Computed values

the study of a defect (r2SCAN, against HSE06's band edges) predicts that hydrogen in an interstitial position in AlAs3Cu2Se2Si2 in #44 has a defect's formation energy in mid-gap, under the growth that favours it of 1.14 eV.
the study of a defect (r2SCAN, against HSE06's band edges, with one trapped carrier's self-interaction removed) gives a lithium-on-magnesium substitution in BrMg2N in #33 a defect's formation energy in mid-gap, under the growth that favours it of 2.39 eV.
the study of a defect (r2SCAN, against HSE06's band edges) predicts that hydrogen in an interstitial position in Cu2Li2SeSiTe3 in #8 has a defect's formation energy in mid-gap, under the growth that favours it of 1.29 eV.
the study of a defect (r2SCAN, against HSE06's band edges, with one trapped carrier's self-interaction removed) predicts that a lithium-on-zinc substitution in zinc metagermanate ilmenite has a defect's formation energy in mid-gap, under the growth that favours it of 0.74 eV.
the study of a defect (r2SCAN, against HSE06's band edges) gives Si on P's site in BeGaPSe in R3m a defect's formation energy in mid-gap, under the growth that favours it of 1.07 eV.
the study of a defect (r2SCAN+rVV10, against HSE06's band edges) gives In on Sn's site in RhSnCl5 in P212121 a defect's formation energy in mid-gap, under the growth that favours it of 1.53 eV.
the study of a defect (r2SCAN+rVV10, against HSE06's band edges, with one trapped carrier's self-interaction removed) predicts that Li on Mg's site in MgCdSiS4 in I-4 has a defect's formation energy in mid-gap, under the growth that favours it of -0.06 eV.
the study of a defect (r2SCAN+rVV10, against HSE06's band edges) predicts that a silver-on-barium substitution in Ba3GeO in #62 has a defect's formation energy in mid-gap, under the growth that favours it of 0.90 eV.
the study of a defect (r2SCAN, against HSE06's band edges) predicts that interstitial Ne in wolframite-type GaTaO4 in P2/c has a defect's formation energy in mid-gap, under the growth that favours it of 3.83 eV and an interstitial's formation energy in mid-gap, from its element of 3.83 eV.
the study of a defect (r2SCAN+rVV10, against HSE06's band edges) predicts that a zinc-on-aluminum substitution in ordered AlSb0.5P0.5 in #122 has a defect's formation energy in mid-gap, under the growth that favours it of 0.35 eV.
the study of a defect (r2SCAN, against HSE06's band edges) gives hydrogen in an interstitial position in As2BeSi in #26 a defect's formation energy in mid-gap, under the growth that favours it of 2.11 eV.
the study of a defect (r2SCAN, against HSE06's band edges, with one trapped carrier's self-interaction removed) gives a lithium-on-magnesium substitution in AlCuMg8Te16Zn6 in #121 a defect's formation energy in mid-gap, under the growth that favours it of 0.01 eV.
the study of a defect (r2SCAN, against HSE06's band edges) predicts that Na vacancy in NaNbO3 in P212121 has a defect's formation energy in mid-gap, under the growth that favours it of 1.00 eV.
the study of a defect (r2SCAN, against HSE06's band edges) predicts that a zinc-on-gallium substitution in lithium copper gallium oxide LiCuGa2O4 in #164 has a defect's formation energy in mid-gap, under the growth that favours it of 0.00 eV.
the study of a defect (r2SCAN+rVV10, against HSE06's band edges) gives In vacancy in InAlSi2Se4S2 in I4/mcm a defect's formation energy in mid-gap, under the growth that favours it of -0.86 eV.
the study of a defect (r2SCAN+rVV10, against HSE06's band edges) predicts that a palladium-on-silver substitution in Ag2CdGeSe3Te in #8 has a defect's formation energy in mid-gap, under the growth that favours it of 1.21 eV.